[r2SCAN+rVV10] 1L GaS/IrTe2 interface: unrelaxed W_sep = 0.253 J/m², interlayer distance = 3.46 Å, WF of the contact = 5.11 eV, shift of the vacuum level caused by the 2D overlayer = -0.329 eV
[r2SCAN+rVV10] monolayer GeS on PtTe2: unrelaxed W_sep = 0.333 J/m², interlayer distance = 3.20 Å, WF of the contact = 4.39 eV, shift of the vacuum level caused by the 2D overlayer = -0.0213 eV
[r2SCAN+rVV10] 1L HfSe2/V (110) interface (remark: the sheet didn't stay whole): unrelaxed W_sep = 2.04 J/m², interlayer distance = 2.03 Å, WF of the contact = 5.05 eV, shift of the vacuum level caused by the 2D overlayer = -0.366 eV
[r2SCAN+rVV10] 1L ZrSe3/Al (111) interface (remark: the sheet didn't stay whole): unrelaxed W_sep = 1.10 J/m², interlayer distance = 2.67 Å, WF of the contact = 4.06 eV, shift of the vacuum level caused by the 2D overlayer = 0.835 eV
[r2SCAN+rVV10] 1L α-In2Se3 (tetrahedral In down)/Sn (100) interface: unrelaxed W_sep = 0.309 J/m², interlayer distance = 3.43 Å, WF of the contact = 4.19 eV, shift of the vacuum level caused by the 2D overlayer = 1.41 eV
[r2SCAN+rVV10] monolayer SnSe2 on Ag(111): unrelaxed W_sep = 1.09 J/m², interlayer distance = 2.39 Å, WF of the contact = 4.48 eV, shift of the vacuum level caused by the 2D overlayer = 0.523 eV
[r2SCAN+rVV10] 1L PdSe2/VS2 interface: unrelaxed W_sep = 0.291 J/m², interlayer distance = 3.11 Å, WF of the contact = 5.67 eV, shift of the vacuum level caused by the 2D overlayer = -0.294 eV
[r2SCAN+rVV10] monolayer WSe2 on Au(100): unrelaxed W_sep = 0.718 J/m², interlayer distance = 2.80 Å, WF of the contact = 5.20 eV, shift of the vacuum level caused by the 2D overlayer = -0.813 eV
[r2SCAN+rVV10] 1L WS2/Tl (0001) interface: unrelaxed W_sep = 0.439 J/m², interlayer distance = 3.16 Å, WF of the contact = 3.53 eV, shift of the vacuum level caused by the 2D overlayer = 0.611 eV
[r2SCAN+rVV10] 1L WS2/Cu (100) interface: unrelaxed W_sep = 0.920 J/m², interlayer distance = 2.32 Å, WF of the contact = 4.67 eV, shift of the vacuum level caused by the 2D overlayer = -0.187 eV
[r2SCAN+rVV10] 1L ZrS2/V (110) interface (remark: the sheet didn't stay whole): unrelaxed W_sep = 3.55 J/m², interlayer distance = 1.78 Å, WF of the contact = 4.96 eV, shift of the vacuum level caused by the 2D overlayer = 0.104 eV
[r2SCAN+rVV10] 1L PdSe2/VSe2 interface: unrelaxed W_sep = 0.313 J/m², interlayer distance = 3.09 Å, WF of the contact = 5.22 eV, shift of the vacuum level caused by the 2D overlayer = -0.00504 eV